Compound  Space group  Case  Method  Remark  Result
Mg3Ag2Al7  R-3m  Ge_Al (7-fold site), 1 in 28  DFT-r2SCAN  doubtful: the cells may differ in a second way, such as a distortion that only some of them made, so their differences needn't come from the stated change  lattice parameter a 5.418 angstrom; lattice parameter c 25.99 angstrom; lattice volume change on a per-atom basis 0.235 %
SnGeSe2  -  Br substituting for Se (next to 2 Ge and 1 Sn) in a sheet, 1 in 16  DFT-PBEsol  -  lattice parameter a 4.149 angstrom; unit cell dimension b 8.222 angstrom; out-of-plane distance between the outermost atoms 3.740 angstrom; ΔA_atom/A_atom 0.053 %
YRh5SnP2  P4/mmm  -  DFT-r2SCAN  -  lattice parameter a 4.015 angstrom; lattice parameter c 8.594 angstrom
D03 triiron silicide  -  Ni_Si, 1 in 8  DFT-r2SCAN  -  lattice parameter a 5.635 angstrom; ⟨dNN⟩ (dopant site, 8-fold coordination) 2.441 angstrom; lattice volume change on a per-atom basis 0.751 %
Ti3Si5C8  Pm  -  DFT-r2SCAN  -  lattice parameter a 5.506 angstrom; unit cell dimension b 3.164 angstrom; lattice parameter c 10.43 angstrom
wurtzite BeO  P63mc  Si substituting for Be, 1 in 24  DFT-r2SCAN  -  lattice parameter a 2.709 angstrom; lattice parameter c 4.510 angstrom; ⟨dNN⟩ (dopant site, 4-fold coordination) 1.942 angstrom; lattice volume change on a per-atom basis 4.137 %
ScTi2Al4  I4/mmm  Zr substituting for Ti, 1 in 8  DFT-r2SCAN  -  lattice parameter a 6.762 angstrom; lattice parameter c 5.431 angstrom; ⟨dNN⟩ (dopant site, 10-fold coordination) 2.831 angstrom; lattice volume change on a per-atom basis 1.722 %
V6GaNi  Pm-3  -  DFT-r2SCAN  -  lattice parameter a 4.701 angstrom; calculated density 6.936 g/cc; mean distance to the closest neighbouring atom 2.373 angstrom; avg. distance from Ni to its 12 NNs 2.614 angstrom
NiCo3B2  Fmm2  -  DFT-r2SCAN  -  lattice parameter a 4.217 angstrom; unit cell dimension b 6.970 angstrom; lattice parameter c 7.037 angstrom; calculated density 8.258 g/cc; mean distance to the closest neighbouring atom 2.115 angstrom; avg. distance from Ni to its 15 NNs 2.454 angstrom
Ru5Si3  Pbam  Co substituting for Ru (next to 7 Ru and 6 Si), 1 in 20  DFT-r2SCAN  -  lattice parameter a 5.266 angstrom; unit cell dimension b 9.778 angstrom; lattice parameter c 3.977 angstrom; ⟨dNN⟩ (dopant site, 13-fold coordination) 2.643 angstrom; lattice volume change on a per-atom basis -0.462 %
Hf5Mo5Ge6  P321  Bi_Ge (next to 2 Ge, 5 Hf and 4 Mo), 1 in 12  DFT-r2SCAN  -  lattice parameter a 7.784 angstrom; lattice parameter c 5.324 angstrom; ⟨dNN⟩ (dopant site, 11-fold coordination) 2.938 angstrom; lattice volume change on a per-atom basis 2.169 %
ordered Ge0.4375Si0.5625  Cm  -  DFT-r2SCAN  -  lattice parameter a 6.780 angstrom; unit cell dimension b 3.914 angstrom; lattice parameter c 25.65 angstrom
Sc2Ru3Sn  P-3m1  -  DFT-r2SCAN  -  lattice parameter a 4.550 angstrom; lattice parameter c 5.431 angstrom
Y8GeTe3Se3  R-3m  I_Te, 1 in 6  DFT-r2SCAN  -  lattice parameter a 8.318 angstrom; lattice parameter c 21.01 angstrom; ⟨dNN⟩ (dopant site, 6-fold coordination) 3.201 angstrom; lattice volume change on a per-atom basis 0.352 %
Cr3Au5  Cmmm  -  DFT-r2SCAN  not the ground state  lattice parameter a 7.402 angstrom; unit cell dimension b 8.511 angstrom; lattice parameter c 4.334 angstrom
RbAg2PS2Se2  C2  Hg_Ag, 1 in 8  DFT-r2SCAN  -  lattice parameter a 10.76 angstrom; unit cell dimension b 6.773 angstrom; lattice parameter c 7.183 angstrom; ⟨dNN⟩ (dopant site, 5-fold coordination) 2.993 angstrom; lattice volume change on a per-atom basis 1.439 %